DFT results

formula, symmetry, system, functional, remark, result
monoclinic Cd5S5SeZn, P2, "antimony atom occupying a sulfur lattice site (site 2 of 3), 1-in-10 replacement", r2SCAN meta-GGA, doubtful, total magnetic moment per cell 0.333 μB; largest atomic spin magnetic moment 0.085 μB
InAlSe3, R3c, "(11-20) surface, 10.0 Å film", HSE06@PBE, -, electron affinity 4.70 eV
triclinic I5La3Si (001), P-1, slab thickness = 9.1 Å, r2SCAN meta-GGA, -, electron affinity 3.31 eV
Mg2ZnO3, P-3m1, "neutral O vacancy (next to 3 Mg and 3 Zn), 24-atom cell", r2SCAN meta-GGA, -, average outward relaxation of the first-neighbor shell around the defect -0.039 Å; maximum change in position of a host atom 0.138 Å
monoclinic OP2Zr6, C2/m, "neutral vacancy on the zirconium sublattice (15-fold site), 27 atoms/cell", DFT-LDA, -, mean density of states in a window of roughly ±0.4 eV centred on EF 0.644 states/eV per atom
monoclinic ordered Sn0.25Si0.75, C2/m, -, MACE-MPA-0 (machine-learned potential), -, formation energy from the elements 0.09 eV atom⁻¹
AgAuPdSn, Pmn21, "(100) surface, 4.7 Å film", PET-OMat-S (machine-learned potential), -, surface energy 0.66 J m-2
rock-salt germanium(II) telluride (100), Fm-3m, slab thickness = 6.0 Å, DFT-LDA, -, surface energy 0.27 J m-2
ordered In0.5Ga0.5N, -, "slab model of the (11-20) surface, approximately 8 Å thick, indexed in the unit cell of the ordered structure", HSE06@PBE, -, calculated min. direct gap 1.779 eV
monoclinic AlAs6BGa2In2, Cm, -, DFT-LDA, -, mixing enthalpy with respect to Cm In2Ga3AlAs6 and Cm In2B3AlAs6 9.110 meV atom⁻¹
triclinic ordered BaSe0.75S1.25, P1, "antimony atom occupying a sulfur lattice site (site 4 of 5), 1-in-15 replacement", r2SCAN meta-GGA, -, calculated width of the largest electronic gap close to EF 0.553 eV; calculated energy of the lowest unoccupied state relative to the highest occupied state 0.000 eV
tetragonal GaNaTe2 (101), I4/mcm, slab thickness = 15.5 Å, DFT-LDA, doubtful: it includes the strain energy of another functional's geometry, surface energy 0.47 J m-2
trigonal ordered In0.5Ga0.5Sb0.5As0.5 (11-20), P3m1, slab thickness = 4.3 Å, DFT (PBEsol), -, electron affinity 3.83 eV
NiAs-type SnCu, P63/mmc, "(10-10) surface, 3.6 Å film", DFT (PBEsol), -, surface energy 0.81 J m-2
triclinic ordered Ga0.5Al0.5As, P1, "neutral antisite gallium on the aluminum sublattice (site 1 of 2), 36-atom cell, μi = μi(pure element)", PET-OMat-S+D3(BJ) (machine-learned potential), -, formation energy 0.24 eV
Bi4Se3SI4, Pm, -, DFT-LDA, -, CBM effective mass 0.27 m_0